| Formula | Symmetry | Case | Method | Remark | Result |
|---|---|---|---|---|---|
| clean CoSi2(111) surface with Si–Co–Si trilayer termination | - | C atom (in C2H6ClSi; bonded to 3 H and Si; one of 2 alike) of reacted SiMe2Cl2 (split into C2H6ClSi (on Co) and Cl (on Co and Si)), areal coverage of 0.91 per square nanometer | r2SCAN ΔSCF on r2SCAN+rVV10 geometries | not checked against measurements; other products may be lower | core-level C 1s binding-energy shift (relative to C bonded to 3 H and Si in gaseous SiMe2Cl2, after adding the adsorbate-free surface's work function) -2.19 eV; initial-state part of the C 1s shift (relative to C bonded to 3 H and Si in gaseous SiMe2Cl2, after adding the adsorbate-free surface's work function) -0.06 eV; final-state (screening) part of the C 1s shift (relative to C bonded to 3 H and Si in gaseous SiMe2Cl2, after adding the adsorbate-free surface's work function) -2.13 eV |
| elemental gallium | No. 63 | structure optimized with r2SCAN, axes chosen so that b > c > a | HSE06 | the lattice has imaginary phonons at 295 K in one or more functionals | resistivity–mean free path product for transport along a, constant-λ approximation 8.17 ×10⁻¹⁶ Ω m²; (ρ₀λ)_b, constant mean free path 8.11 ×10⁻¹⁶ Ω m²; c-axis ρ₀λ figure of merit in the constant-mean-free-path approximation 5.58 ×10⁻¹⁶ Ω m²; ratio λ/⟨σ⟩ of mean free path to direction-averaged conductivity (constant λ) 7.06 ×10⁻¹⁶ Ω m² |
| interstitial O in amorphous InGaZnO4 | - | at a site where it rests at charge 0 as a peroxide ion, with O bonded to Ga at 1.91 Å, Ga at 2.08 Å, and O bonded to Zn at 2.00 Å, In at 2.17 Å, Fermi level at the conduction band minimum, against ½O2 | HISS | a learned potential made the glass; not checked against measurements, and a related check on crystals missed; one site in one model; includes a lasting rearrangement of the glass | defect formation energy, q = -2 -1.82 eV |
| ferroelectric lithium metatantalate | No. 161 | phosphorus substituting for oxygen, at the chemical-potential limit giving the lowest formation energy, Δμ(P) = -0.2 eV, Δμ(O) = -3.63 eV (elemental references) | r2SCAN with HSE06 band edges | not checked against measurements | formation energy at the VBM for charge state -1 8.19 eV; energy of defect formation with the Fermi level at the gap centre -0.16 eV |
| the gas-phase reaction Hf(CH3)2Cp2 + SiF(OH)(OSiH3)2 → Hf(OSiF(OSiH3)2)(CH3)2Cp + CpH | - | second reactant: a molecular model of a silanol beside a fluoride; surface modeled: silica | r2SCAN-D4//ωB97X-D3(BJ) | not checked against measurements | ΔrH(298 K) -20.1 kJ/mol |
| RhAl | Pm-3m | Al on Rh's site | RPBE + dilute-defect thermodynamics | not checked against measurements | effective formation energy at 300 °C in the stoichiometric crystal 2.79 eV; effective formation energy at 300 °C with 0.2 at.% excess Al 1.28 eV; effective formation energy at 300 °C with 0.2 at.% excess Rh 4.31 eV |
| the aqueous equilibrium [Fe(C2O4)(H2O)4]⁺ ⇌ [Fe(C2O4)(OH)(H2O)3] + H⁺ | - | ligand, in any protonation state: oxalate | PBE0-D3(BJ)/SMD//B3LYP-D4 with no outer waters and a literature proton hydration energy | the same calculation in ωB97M-V/SMD missed its lab check; the method's mean absolute error on like measurements is 4.1 log units | acidity constant pK_a at 25 °C 0.6 |
| hydroxylated monoclinic HfO2(-111), with 2.3 terminal OH and 2.3 bridging OH per nm² | - | Si atom (bonded to 3 H and N, and to O of the surface) of intact adsorbed SiH3(NiPr2), coverage 0.76 per nm² | HSE06 ΔSCF on r2SCAN+rVV10 geometries | not checked against measurements | ΔEB(Si 2p3/2) relative to gaseous SiH3(NiPr2) (reference Si bound to 3 H and N) -0.46 eV |
| gas-phase ion-pair formation e⁻ + Ru(allyl)2(cod) → Ru(allyl)(cod)⁺ + allyl⁻ + e⁻ | - | cod: 1,5-cyclooctadiene | r2SCAN-D4//ωB97X-D3(BJ) | not checked against measurements | thermochemical reaction threshold ΔE(0 K) 8.02 eV |
| gas-phase reaction TaH3Cp2 → TaH3Cp + Cp | - | - | ωB97M-V//PBE0-D3(BJ) | not checked against measurements | ΔrH(298 K) 458.3 kJ/mol |
| gas-phase dissociation NiH(dmap)⁺ → Ni(dmap)⁺ + H | - | dmap: 1-dimethylamino-2-propoxo | ωB97M-V//ωB97X-D3(BJ) | not checked against measurements | 0 K dissociation energy 1.24 eV |
| the aqueous cleavage of the Si-N bond of Si(NH2)2F-NHSiH3 (a cluster model of silicon nitride) by HF with H3PO4 | - | 3 further explicit waters, etchant at 1 mol/L, its parts already together, associative path | ωB97M-V/C-PCM//B3LYP-D4 | this method missed its lab check | ΔG‡ of TS4 measured from the separated reactants at 25 °C (step with 2 H transfers) -59.8 kJ/mol; Gibbs free energy of the fourth intermediate (adduct) relative to the separated reactants at 25 °C -100.2 kJ/mol; relative free energy ΔG of the Si–N bond-breaking transition state TS5 at 25 °C (separated reactants taken as zero) -65.1 kJ/mol; Gibbs free energy of the product complex relative to the separated reactants at 25 °C -80.9 kJ/mol |
| bare W(110) slab | - | N atom (in C8H23N4Ti; bonded to 2 C and Ti, and to W of the surface; one of 3 alike) of reacted Ti(NMe2)4 (split into C8H23N4Ti (on W) and H (on W)), areal coverage of 0.88 per square nanometer | r2SCAN ΔSCF on r2SCAN+rVV10 geometries | its lab check passed, but had no case like this; other products may be lower | N 1s BE (vs. EF, one-point calibration to experiment) 398.83 eV |
| amorphous In-Ga-Zn oxide (In:Ga:Zn = 1:4:1) | - | O atom (bonded to 3 Ga and 1 Zn; to 3 Ga without the defect; 3.38 Å from the defect) at an O vacancy (charge 0; the missing O was bonded to 1 In and 2 Ga; nearest metals In at 1.1 Å, Ga at 1.5 Å, Ga at 3.2 Å, Ga at 3.3 Å and Ga at 3.4 Å) | r2SCAN | not checked against measurements; a learned potential made the glass; includes a lasting rearrangement of the glass; with the core hole its sign may differ | initial-state O 1s binding energy relative to the average for oxygen in the defect-free film -0.03 eV; initial-state oxygen 1s core-electron binding energy minus that of the same atom without the defect 0.28 eV |
| Ru(0001) (clean surface) | - | reaction HfCp(NMe2)3 → C11H22HfN3* + H* (by C-H scission; HfCp(NMe2)3 = (cyclopentadienyl)tris(dimethylamido)hafnium) at a full inhibitor layer of bis(dimethylamino)dimethylsilane (bound by SiMe2(NMe2)2 → SiC6H17N2* + ½ H2; 1.9 per nm²), slab cell with a surface area of 1.57 nm² | r2SCAN+rVV10 | not checked against measurements; an unconfirmed saddle; the inhibitors move aside, over an unknown barrier | TS energy relative to separated reactants 0.34 eV; activation barrier from the adsorbed state 1.14 eV; transition-state energy difference between the inhibited and uninhibited surfaces (inhibited − uninhibited, each at its best site) 3.39 eV |
| beta-Si3N4 | P63/m | Re on Si's site, net spin 0 μB at charge -1 and 1 μB at charge -2, in a metastable form at charge -1 | DD-r2SCAN | one charge is never the lowest (negative U) | mass-weighted displacement ΔQ between charge states -1 and -2 2.38 amu^½ Å; largest atomic displacement between the -1 and -2 charge states 0.16 Å |